Computed values

gaseous Zr(OMe)4(SMe2)⁺, doublet, cation of: (dimethyl sulfide)tetramethoxozirconium | ωB97X-D3(BJ) | Hirshfeld charge on the Zr atom 0.87 e | least positive Hirshfeld charge on one methoxo ligand -0.16 e | most positive Hirshfeld charge on one methoxo ligand -0.09 e | Hirshfeld charge on the dimethyl sulfide ligand 0.68 e | Hirshfeld spin population on the Zr atom 0.01 | lowest Hirshfeld spin population on one methoxo ligand 0.00